At the hybrid DFT (HSE06) level, a nitrogen dopant on an oxygen site in wurtzite beryllia (P6_3mc) (charge -1) shows a distance from N to Be (the 3 nearest Be) of 1.59 Å, a stretching force constant between N and Be (the 3 nearest Be) of 13.0 eV/Å², a distance from N to Be (the 4th nearest Be) of 1.60 Å and a stretching force constant between N and Be (the 4th nearest Be) of 11.9 eV/Å².